First-principles data

At the DFT (PBEsol) level, hafnium zirconium vanadium nitride (Hf2ZrVN4) (R3m, rhombohedral) shows a density of states within about 0.2 eV of the Fermi level of 0.468 states/eV per atom, a shear modulus (Hill average) of 166.2 GPa, a Young's modulus (Hill average) of 416.9 GPa, an elastic constant C11 of 485.8 GPa, an elastic constant C12 of 153.7 GPa and an elastic constant C13 of 202.8 GPa. At the hybrid DFT (HSE06) level, a neutral H interstitial in Ge7S3Se4 (Cm) (42-atom cell) shows a computed gap between filled and empty levels of 0.000 eV. At the rev-vdW-DF2 level, a Cu_Co center (next to 4 Co, 4 Mn and 4 Ni) in intermetallic Mn2Co3Ni3 (P4mm, tetragonal) (Cu doping level: 16.7%) shows a density of states within about 0.4 eV of the Fermi level of 1.287 states/eV per atom, a spin polarisation near the Fermi level of 30.73 %, a net spin moment of the cell of 13.97 μB and a largest spin moment on one atom of 2.639 μB. According to DFT (PBEsol), the (311) surface of PtAg3 (Pm-3m) (4.8 Å film) has a work function of 4.62 eV. According to DFT (PBEsol), a Zr6C2N(1 0 0) slab (P42/mnm, tetragonal) (d_slab = 10.8 Å) has a density of states within about 0.2 eV of the Fermi level of 0.777 states/eV per atom. At the hybrid DFT (HSE06) level, the (1 0 0) surface of silver thioarsenate (Ag3AsS4) (Pmn21, orthorhombic) (d_slab = 11.6 Å) shows a computed band gap of 2.28 eV. According to DFT (r2SCAN), intermetallic Hf6ZrTi2 (P6/mmm, hexagonal) has a computed band gap of 0.00 eV. According to r2SCAN-L, a neutral V_Al center in intermetallic Hf2IrAl3 (P63/mmc, hexagonal) (pure-element reservoirs, 36-atom supercell) (remark: doubtful: it includes the strain energy of another functional's geometry) has a defect formation energy of 2.57 eV. According to DFT (r2SCAN), an intermetallic UAu2Al2(1 1 0) slab (Cmme, orthorhombic) (d_slab = 4.3 Å) (remark: not the ground state; doubtful: this method may have relaxed the cell to another structure than the given one) has a density of states within about 0.2 eV of the Fermi level of 0.691 states/eV per atom, a spin polarisation near the Fermi level of 23.65 % and a largest spin moment on one atom of 2.796 μB. According to hybrid DFT (HSE06), the (100) surface of YCoRuGe2 (I-4m2) (6.1 Å film) has a density of states within about 0.2 eV of the Fermi level of 0.432 states/eV per atom. At the DFT (PBEsol) level, the (010) surface of Y2PtGa2 (C2/m) (8.5 Å film) (remark: doubtful: the cells may differ in a second way, such as a distortion that only some of them made, so their differences needn't come from the stated change) shows a density of states within about 0.2 eV of the Fermi level of 0.660 states/eV per atom. According to DFT (r2SCAN), a neutral Mn vacancy (site 1 of 2) in Mn3Si (Pmmn) (32-atom cell) (remark: doubtful: the cell may not be fully relaxed) has a density of states within about 0.4 eV of the Fermi level of 0.722 states/eV per atom, a spin polarisation near the Fermi level of -12.10 %, a net spin moment of the cell of 69.49 μB and a largest spin moment on one atom of 3.247 μB.